Calculated properties

According to r2SCAN+rVV10, monoclinic (P21/c) Hf0.75Zr0.25O2 with Sr on 3.12% of the cation sites and compensating vacancies on 1.56% of the O sites (stress-free, one quasi-random Hf23Zr8SrO63 cell) has an effective coordination number of oxygen of 3.4 and a d_mean(O), bond length of 2.131 angstrom.

At the r2SCAN level, the copper–vacancy complex (Cu_{Zn}–v_{O}) in ZnO (in the q = +1 charge state) (remark: such values missed their lab check, which had only other elements) shows an initial-state Zn 2p BE shift vs. pristine bulk (one atom, 2.9 Å from defect center) of 1.40 eV, a Zn 2p ΔBE (initial state, defective minus perfect crystal, 2-atom average at 3.0 Å from the defect center) of 1.53 eV, a Zn 2p ΔBE (initial state, defective minus perfect crystal, 3-atom average at 3.2 Å from the defect center) of 0.28 eV, an initial-state Zn 2p BE shift vs. pristine bulk (one atom, 3.7 Å from defect center) of 0.13 eV and a Zn 2p ΔBE (initial state, defective minus perfect crystal, 2-atom average at 3.9 Å from the defect center) of 0.29 eV.

According to HSE06, N on O's site in amorphous Ga-Zn oxide (Ga:Zn = 2:1) (at an O site originally bonded to Ga at 1.85 Å, Ga at 1.90 Å, Ga at 1.90 Å, Fermi level at the conduction band minimum, against ½N2 and ½O2) (remark: a learned potential made the glass; not checked against measurements, and a related check on crystals missed; a single hole may be bound too weakly; one site in one model) has an E_form, charge state 0 of 4.43 eV.

According to rev-vdW-DF2, *AlClF → *AlF + *Cl on the Al/Ni-terminated NiAl(110) facet (remark: the saddle has no imaginary mode on a rigid slab) has a TS Al···Cl distance (bond cleavage) of 3.40 angstrom, a transition-state net Bader charge of the adsorbate of 0.03 e and a ZPE(TS) − ZPE(reactant state) of -0.01 eV.